Calculated properties

Within HSE06, Ga_{Mg} (site 1 of 2) in Mg3Pb5S8 (Amm2) (1 in 6) is found to have a computed largest spacing between adjacent energy levels near the Fermi level of 0.849 eV and a computed E_gap (HOMO-LUMO) of 0.000 eV.